Computed values

## HgPb4Se2Te3 [#160]
rev-vdW-DF2 results
formation energy: -0.36 eV per atom

## Co2GeIrSi2 [#99]
LDA results
remark: doubtful: it includes the strain energy of another functional's geometry
formation energy: -0.37 eV per atom